DFT results

At the DD-PBE0 on HSE06 geometries level, a Ga–Mg defect pair (Ga_i–Mg_Ga) in beta-gallia (charge +1, spin 1/2, on the Ga site with 6 O at a mean 2.00 Å, about C1 symmetry, nucleus: O with 3 Ga at 1.82 to 1.84 Å, 1.82 Å from the atom with the most spin) (remark: this charge is never the stable one) shows an isotropic part of the ¹⁷O hyperfine tensor of -88.5 MHz, a ¹⁷O dipolar hyperfine coupling T (A∥ = a_iso + 2T) of -8.09 MHz, a ¹⁷O quadrupole coupling constant of 6.19 MHz and a net spin within the atom's Voronoi cell of 0.057 electrons.
According to one-shot HSE06 on r2SCAN+rVV10 orbitals and geometries, a free-standing (001) film of 6 cation layers cut from polar orthorhombic (Pca21) Hf0.5Zr0.5O2 (polar axis c, Hf and Zr in alternate planes, 1×2 cell, with 2 × (OH⁻ added on the positive face and H⁺ added on the negative face), doped with 1 Mg for Hf and 1 O vacancy per 53 Å² cell, dopants in the outermost cation layer at the polarization's positive face) (remark: not checked against measurements; sensitive to the arrangement of H; the k-mesh can miss a band edge) has an ionization potential E_vac − E_VBM at the positively polarized surface of 7.63 eV, an ionization potential of the negatively polarized surface of 6.32 eV, an EA of the positively polarized surface of 2.67 eV, a P− surface electron affinity of 1.37 eV and a calculated E_gap (counting any surface states) of 4.96 eV.
At the r2SCAN+rVV10 level, the band of the skeletal bend at C bonded to two C and Si (mixed with the skeletal bend at CH bonded to two C; one mode per cell) at the reacting site after the step Si-H* + SiPh(OMe)3 → Si-SiPh(OMe)2* + MeOH on Si(100)-(2×1):H with one H bonded to each Si of every dimer (slab model with a cell area of 1.2 nm²) (remark: not checked against measurements; the product may have lower forms) shows an IR intensity per cell from the dynamic dipole normal to the surface of 0.0 km/mol.
At the ωB97M-V/SMD//B3LYP-D4 level, the solution-phase oxidation by ClO⁻ of the Ge–Si linkage in GeH(SiH3)2–SiH3 (a cluster mimicking SiGe, with water as solvent) (3 additional explicit water molecules, 1 M etchant, stepwise oxidation) (remark: this method missed its lab check) shows an electronic energy ΔE of the prereaction complex referenced to the free reactants of -31.5 kJ mol⁻¹, an electronic energy of transition state 1 (silicon–oxygen bond formation) referenced to the infinitely separated reactants of -26.4 kJ mol⁻¹, an electronic energy of the intact-bond intermediate relative to the reactant asymptote of -30.5 kJ mol⁻¹, an electronic energy of the second transition state relative to the separated reactants (Ge-O forms, Ge-Si breaks and O-Cl breaks) of -17.2 kJ/mol and an electronic energy of the post-reactive complex measured from the reactants at infinite separation of -449.2 kJ mol⁻¹.
According to HSE06 ΔSCF, an O atom (bonded to 1 Zn at 1.98 Å and 3 In at 2.14 to 2.36 Å; 4.6 Å from the defect's centre; 2.5 Å into the amorphous In3GaZn2O8 from the interface) at an O vacancy (charge +2; 5.2 Å into the amorphous In3GaZn2O8 from the interface) in a stack of amorphous In3GaZn2O8 capped with amorphous Al2O3 (remark: atoms' shifts narrowly missed their lab check; one small model of the interface; includes a wider rearrangement of the stack) has a change in the same atom's O 1s binding energy on introducing the defect of 0.65 eV.
At the PBEsol on HSE06 geometries level, Ir at the Zr position in m-zirconium oxide (charge -2, spin 1/2, about C1 symmetry, nucleus: Ir with 4 O at 1.93 to 2.07 Å and 1 Zr at 2.83 Å, part of the defect and with the most spin) (remark: transition-metal guests' couplings missed their lab check; this charge is never the stable one; the orbital term is left out, and may be large; the isotropic part lacks core polarization) shows an anisotropic ¹⁹³Ir hyperfine constant b (A∥ = a + 2b) of -22.4 MHz.
At the r2SCAN-D4/SMD//B3LYP-D4 level, OH⁻ attack, with N(CH3)4⁺, on the Si-Si bond of Si(OH)F-Si in water, at an edge site of a ten-atom Si cluster capped with H that models a Si(100) surface (3 additional explicit water molecules, 1 M preassociated etchant, associative pathway) (remark: this method missed its lab check) shows a ΔG of the reactant complex vs. separated reactants (25 °C) of -35.4 kJ mol⁻¹, a Gibbs activation energy ΔG‡ of TS1 measured from the separate reactants (2 H transfers with formation of the Si-O bond, 25 °C) of 17.2 kJ mol⁻¹, a free energy of intermediate 1 (adduct) at 25 °C with respect to the separated reactants of -21.6 kJ mol⁻¹, a ΔG_TS2 (Si-Si breaking, T = 25 °C, relative to the free reactants) of -25.5 kJ mol⁻¹, a relative Gibbs energy ΔG of INT2 (bond cleaved, incoming group bound to the central atom, 25 °C, separated reactants as zero) of -49.8 kJ mol⁻¹ and a ΔG‡ for H transfer via TS3 measured from the separated reactants at 25 °C of -46.9 kJ mol⁻¹.
According to optB88-vdW//rev-vdW-DF2, HCO adsorbed on the Si-terminated Mo3Si(110) surface precovered with 17.7 Si atoms/nm² (periodic surface cell of 1.35 square nanometres) (remark: the same calculation in rev-vdW-DF2 missed its lab check on clean surfaces; the surface itself rearranges; the search may have missed a lower arrangement of the layer) has a ΔEf (vs. CH4(g), H2O(g), H2(g)) of 1.18 eV and an adsorption energy penalty vs. the clean surface (positive = weaker binding) of -0.26 eV.